Calculated properties

crystal; symmetry; system; functional; result
aluminate sodalite Cd4Al6O12Te; -; (100) facet, top layer half a layer of Al, then 2 Cd; r2SCAN; outward relaxation of surface Al atoms relative to the slab center -1.94 Å
Zr3Si; P4_2/n; (110) facet, top layer 2 Zr, then ZrSi; r2SCAN; outward relaxation of surface Zr atoms relative to the slab center -0.22 Å
RbIn3S5; P2/m; (100) facet, top layer half a layer of S, then S and InS; r²SCAN+rVV10; outward relaxation of surface S atoms relative to the slab center 0.01 Å
LaCoGe2; Cmcm; (001) surface, ending in LaCoGe2 over LaCoGe2; r2SCAN; "outward relaxation of surface Co atoms relative to the slab center -0.01 Å; outward relaxation of surface La atoms relative to the slab center -0.04 Å"